Computed values

As measured, Ca2Si5N8 (Cc) has an optical gap of 4.44 eV (monoclinic). G₀W₀@r2SCAN predicts that Ca2Si5N8 in No. 9 has a calculated band gap by G0W0 of 5.42 eV.
G₀W₀@r2SCAN predicts that SrAl2Sb2O7 in No. 148 has a calculated band gap by G0W0 of 5.63 eV.
G₀W₀@r2SCAN predicts that orthorhombic SrZrO3 in No. 62 has a calculated band gap by G0W0 of 5.90 eV.
G₀W₀@r2SCAN gives Ca2SiO4 in Imma a calculated band gap by G0W0 of 7.07 eV.